formula  symmetry  system  functional  result
SrMgYWO6  Cm  on the lattice of CaMgYWO6  hybrid DFT (HSE06)  DOS within ~0.2 eV of E_F 0.237 states/eV per atom
HfGa5  Cmmm, no. 65  lattice parameters set to HfAl5 values  hybrid DFT (HSE06)  DOS within ~0.2 eV of E_F 0.359 states/eV per atom
LaYAuGe  Amm2  on the lattice of LaYRhGe  hybrid DFT (HSE06)  DOS within ~0.2 eV of E_F 0.592 states/eV per atom; average Fermi velocity 3.736 10⁵ m/s
MoPt2-type VNi2  -  uniaxially strained by +2% along [001]  vdW-DF3-opt2  DOS within ~0.2 eV of E_F 0.866 states/eV per atom; average Fermi velocity 3.416 10⁵ m/s; strain energy 3.385 meV per atom; uniaxial stress (tension positive) 5.004 GPa
ScGe2GaSe5  P3m1, no. 156  -  DFT (LDA)  DOS within ~0.2 eV of E_F 0.316 states/eV per atom
Mg2ScCu3  P4/mmm, no. 123  -  DFT (LDA)  DOS within ~0.2 eV of E_F 0.471 states/eV per atom
AlCo3Ge2  P6/mmm, no. 191  -  hybrid DFT (HSE06)  DOS within ~0.2 eV of E_F 0.215 states/eV per atom; near-E_F spin polarization -19.12 %; largest single-site spin moment (m_max) 0.486 Bohr magnetons
Co2HfSi2  I4/mmm, no. 139  -  HISS  DOS within ~0.2 eV of E_F 0.258 states/eV per atom